r²SCAN+rVV10 gives tetragonal PbF₄(001) on top of cubic CdS(100) an ideal work of separation of 2.06 J/m2, a minimum distance across the interface d_min of 2.14 Å and an interface dipole barrier of 1.21 eV. r²SCAN+rVV10 predicts that cubic RuAl(110) on top of rock-salt NbN(100) has an ideal work of separation of 3.15 J/m2, a minimum distance across the interface d_min of 2.12 Å and a work function difference (RuAl minus NbN) of 1.68 eV.